According to DFT (r2SCAN), Ba3PaRu2O9 (space group P-3m1) has a formation energy per atom of -2.63 eV atom⁻¹.
According to r²SCAN+rVV10, Ca4Pd3Sb8 (space group P-4m2) has a formation energy per atom of -0.70 eV atom⁻¹.
According to DFT (r2SCAN), V4IrGaC2 (space group P-6m2) has a formation energy per atom of -0.61 eV atom⁻¹.
At the DFT (r2SCAN) level, NaHoS2 (space group R-3m) shows a formation energy per atom of -2.15 eV atom⁻¹.
At the DFT (r2SCAN) level, Ba2AmSbO6 (space group R-3) shows a formation energy per atom of -2.74 eV atom⁻¹.
According to DFT (r2SCAN), ScIr4B4 (space group P4_2/nmc) has a formation energy per atom of -0.49 eV atom⁻¹.
According to r²SCAN+U, K2NiPd2O6 (space group C2/m) has a formation energy per atom of -1.15 eV atom⁻¹.
At the DFT (r2SCAN) level, Ni4Pt4Cu (space group I4/mmm) shows a formation energy per atom of -0.06 eV atom⁻¹.
At the DFT (r2SCAN) level, Y2RhCuAl4 (space group Amm2) shows a formation energy per atom of -0.71 eV atom⁻¹.
At the r²SCAN+U level, Yb2Co(SO4)2(TeO3)2 (space group P-1) shows a formation energy per atom of -2.02 eV atom⁻¹.
According to DFT (r2SCAN), CaCo6Ge6 (space group Immm) has a formation energy per atom of -0.15 eV atom⁻¹.
According to r²SCAN+rVV10, Ra2NiSb2 (space group C2/m) has a formation energy per atom of -0.78 eV atom⁻¹.